Computed values

* NH<sub>2</sub>⁻ formation from Hf(NH<sub>2</sub>)<sub>2</sub> by gas-phase DEA with loss of neutral Hf(NH<sub>2</sub>): CCSD(T)//ωB97X-D3(BJ) (remark: not checked against measurements; the spin-orbit correction may lower a closed shell slightly too much) minimum energy thermochemically required for the reaction at 0 K 3.75 eV
* product complex of the gas-phase silylation Ru(MeCp)2 + SiH4 → Ru(MeCp)(SiH3) + MeCpH, singlet; MeCpH: 1-methylcyclopentadiene: ωB97X-D3(BJ) Ru-C bond length (bond that breaks during the reaction) 2.12 Å, bond order (Mayer) of the Ru–C bond broken on going from reactants to products 2.32, H-Si bond length (bond that breaks during the reaction) 2.46 Å, bond order (Mayer) of the H–Si bond broken on going from reactants to products 0.00, d(Ru–Si) for the bond formed by the reaction 2.38 Å, Ru–Si Mayer BO (bond made in the reaction) 0.79
* diamond cubic Si (Fd-3m), Ge on Si's site next to Zn on Si's site, charge +1, spin 3/2, about C3v symmetry, nucleus: Zn with 3 Si at 2.44 to 2.45 Å and 1 Ge at 2.49 Å, part of the defect and with the most spin: HSE06 (remark: the ground state is unsure; probably depends on the cell's size; sensitive to the k-mesh) ⁶⁷Zn quadrupolar coupling constant C<sub>Q</sub> 5.21 MHz, η<sub>Q</sub> 0.00, Voronoi spin population of the atom 0.352 electrons, s-projected spin magnetization within the atom's PAW sphere -0.008 electrons, spin-up minus spin-down p occupation in the atom's PAW sphere 0.170 electrons, N<sub>d</sub>↑ − N<sub>d</sub>↓ in the atom's PAW sphere 0.020 electrons
* HfO2 (P42/nmc), Al on Hf's site: HSE06 d<sub>NN</sub>(Al–O) at q = +1 1.80 Å, off-center distance of the Al dopant, charge state +1 0.56 Å, d<sub>NN</sub>(Al–O) at q = -1 1.84 Å, off-center distance of the Al dopant, charge state -1 0.01 Å
* gaseous CoOCl2⁺, quintet, rearranged, cation of: dichlorooxocobalt: ωB97X-D3(BJ) vibrational wavenumber in the harmonic approximation (mode 1 out of 6, lowest first) 63 cm-1, vibrational wavenumber in the harmonic approximation (mode 2 out of 6, lowest first) 76 cm-1, vibrational wavenumber in the harmonic approximation (mode 3 out of 6, lowest first) 105 cm-1, vibrational wavenumber in the harmonic approximation (mode 4 out of 6, lowest first) 249 cm-1, vibrational wavenumber in the harmonic approximation (mode 5 out of 6, lowest first) 569 cm-1, vibrational wavenumber in the harmonic approximation (mode 6 out of 6, lowest first) 795 cm-1
* anatase TiO2 with 2 Al for Ti and 1 O vacancy in 8 formula units, lowest arrangement found, (001) film at +2% biaxial strain, space group P-1: r2SCAN+rVV10 (remark: not checked against measurements) effective coordination number (ECoN) of Ti 5.4, largest Ti displacement magnitude u<sub>max</sub> from ideal positions 0.48 Å, largest O displacement magnitude u<sub>max</sub> from ideal positions 1.28 Å
* CrB-type VB, r2SCAN structure, axes c < a < b: HSE06 v<sub>F</sub> (Fermi-surface average) 5.67 ×10⁵ m/s
* isolated neutral Al–P atom pair, lowest electronic state found, spin-unrestricted: scalar-relativistic LDA (remark: unlike r2SCAN's) net number of unpaired electrons at 0.125 Å 2, net number of unpaired electrons at 0.4 Å 2
* 5-layer stack of BN in Ab Ba Ac Cb Bc stacking, sites lettered from the bottom, anions in capitals: LDA (remark: not checked against measurements; the LDA lacks long-range dispersion) binding energy per interface between layers 10.14 meV/Å^2
* the first intermediate in the aqueous cleavage of the Si-N bond of Si(NH2)F2-NHSiH3 (a cluster model of silicon nitride) by HF2⁻, 3 further explicit waters, etchant at 1 mol/L, associative path; at this point: adduct: B3LYP-D4/C-PCM Si–N distance to the leaving group 1.731 Å
* Cl substitution for Si at the (114)[1-10] symmetric tilt GB in C11b-type MoSi<sub>2</sub>, one solute atom per 0.81 nm²: RPBE (remark: not checked against measurements) ΔE<sub>seg</sub> for the lowest-energy segregation site, bulk MoSi<sub>2</sub> substitutional reference (negative = attractive) -1.81 eV
* an extra Ru atom in amorphous Ga2O3, charge -1, Fermi level at mid-gap, mean over cells' lowest sites: DD-PBE0 on r2SCAN geometries (remark: not checked against measurements; a learned potential made the glass; charge or spin leaves the guest in some cells; an electronic state is unsure) solution energy relative to a free Ru atom -0.49 eV
* non-crystalline In–Ga–Zn oxide with [In]:[Ga]:[Zn] = 4:2:3, O atom (bonded to 2 In and 2 Zn at 2.02 to 2.24 Å), defect-free, quenched sample 4: LAK on r2SCAN geometries (remark: such values missed their lab check; a learned potential made the glass; the sign means little, as η is near 1) ¹⁷O quadrupole coupling constant (C_Q) -2.49 MHz
* the reaction SiCl* → Cl* + Si* on Rh(211) precovered with 23.4 Si per nm², 1.07 nm² cell: rev-vdW-DF2 (remark: this method missed its lab check on clean surfaces' barriers; the layer has a lower arrangement that the search missed; the barrier may be far too high, as the path may not begin at the reactant's lowest pose; the surface itself rearranges; counts from the reactant's rearranged layer; the top may be too high, as its layer is in a higher form than the reactant's; only an estimate, as no saddle converged) change in transition-state energy from the clean surface, with both energies relative to the gas 5.65 eV
* non-crystalline In–Ga–Zn oxide with [In]:[Ga]:[Zn] = 3:1:2, Zn atom (bonded to 3 O at 1.86 to 1.96 Å), defect-free, quenched sample 7: r²SCAN (remark: such values missed their lab check; a learned potential made the glass) ⁶⁷Zn quadrupole coupling constant (C_Q) 47.9 MHz, asymmetry parameter η of the electric field gradient tensor 0.44
* borophosphosilicate glass (BPSG) with 3 B and 2 P atoms per 14 Si atoms (Si<sub>28</sub>B<sub>6</sub>P<sub>4</sub>O<sub>75</sub> cell), one CO molecule, at one cell's bottleneck, in a ring of 7 Si, 1 B, 2 P and 10 O atoms, centred 2.2 Å from the nearest atom of the undisturbed glass, closest contact C to O 2.55 Å: PBE0-D3(BJ) on r2SCAN+rVV10 geometries (remark: not checked against measurements; the glass is a bond-switching model) bottleneck energy of the easiest permeation path through the glass, relative to the permeant in vacuum 1.36 eV, migration energy E<sub>m</sub> (deepest site to the peak of the lowest-barrier path across the glass) 1.63 eV
* adlayer of Cp on Si-terminated TiSi(210) (axes b < c < a), 1.95 nm² cell: rev-vdW-DF2 (remark: not checked against measurements; a forced packing, past saturation) adsorbate formation energy averaged over the layer, 4.6 nm⁻², with chemical potentials set by CH<sub>4</sub>(g) and H<sub>2</sub>(g) 5.67 eV
* reactant complex of the gas-phase reaction Ru(chd)(CO)2 + Si(OH)(OSiH3)3 → RuH(OSi(OSiH3)3)(chd)(CO)2, singlet; second reactant: a molecular model of a lone silanol; surface modeled: silica; chd: 1,3-cyclohexadiene: ωB97M-V//ωB97X-D3(BJ) (remark: not checked against measurements) H<sub>rel</sub> (298 K, separated reactants as zero) -132.8 kJ/mol
* shorted capacitor of wurtzite Al0.67Sc0.33N (0001) on Ti-ended TiN(111) and under Ru(0001), 8 cation planes thick, ordered alloy with zigzag chains of the rarer cation, rock-salt TiN and hcp Ru strained to fit the film, abrupt single-domain model, polarized away from the top interface: HSE06 band edges on the r2SCAN+rVV10 line-up (remark: this method missed its lab check; the bottom electrode is strained by up to 5.6%) Schottky barrier for electrons Φ<sub>Bn</sub> (P away from the contact) 1.97 eV, electron SBH at the interface on the head side of the polarization vector 2.07 eV, hole barrier height for polarization directed away from the interface 2.27 eV, hole injection barrier at the electrode to which the polarization points 2.17 eV
* boron-doped wurtzite Al<sub>0.67</sub>Sc<sub>0.33</sub>N (16.7% of cation sites), stress-free, one quasi-random Al24Sc16B8N48 cell: PBEsol (remark: the same calculation in HSE06 missed its lab check) theoretical energy gap (counting any defect levels) 2.2 eV
* gas-phase reaction MoOCl4 + HOSiH2OSiH2OH → MoO(OSiH2OSiH2OH)Cl3 + HCl, path: proton relay through the neighboring OH; second reactant: a molecular model of a pair of neighbouring silanols; surface modeled: silica: ωB97X-D3(BJ) ΔS‡ (298 K, 1 bar, singlet path, vs. separated reactants) -219.9 J/(mol K), ZPE contribution to ΔH‡ relative to the separated reactants on the singlet surface -1.0 kJ/mol
* amorphous In-Zn oxide (In:Zn = 1:1), O atom (neighbours Zn at 1.93 Å (which has 3 O), In at 2.06 Å (5 O), Zn at 2.08 Å (4 O); 2.64 Å from the defect) at an O vacancy (charge +1; the missing O was bonded to 3 In and 1 Zn; nearest metals Zn at 1.8 Å, In at 2.1 Å, In at 2.1 Å, In at 2.9 Å and In at 3.1 Å): LAK on r2SCAN geometries (remark: not checked against measurements; a learned potential made the glass; it may ionize in a larger cell; this form is never the stable one in HSE06) oxygen-17 isotropic hyperfine coupling (HFC) -33.1 MHz, principal ¹⁷O HFCC (smallest in magnitude) -20.2 MHz, oxygen-17 principal hyperfine parameter A of intermediate magnitude -20.5 MHz, ¹⁷O hyperfine coupling A<sub>zz</sub> (largest-magnitude principal value) -58.7 MHz
* 3R-MoS<sub>2</sub> (R3m), Hf<sub>Mo</sub> center: r2SCAN+rVV10 with HSE06 band edges (remark: spin-orbit coupling matters here, and is left out; less sure for a partly filled d or f shell) (-/2-) double acceptor level above the valence band 0.73 eV, (-/2-) double acceptor level below the conduction band 0.70 eV
* gaseous Si(NiPr2), name: (diisopropylamido)silicon: binary-encounter-Bethe (BEB) theory on Hartree-Fock orbitals with an ωB97M-V threshold (remark: not checked against measurements) peak total electron-impact ionisation cross-section 21.6 Å², electron energy at the peak of the ionisation cross section 70 eV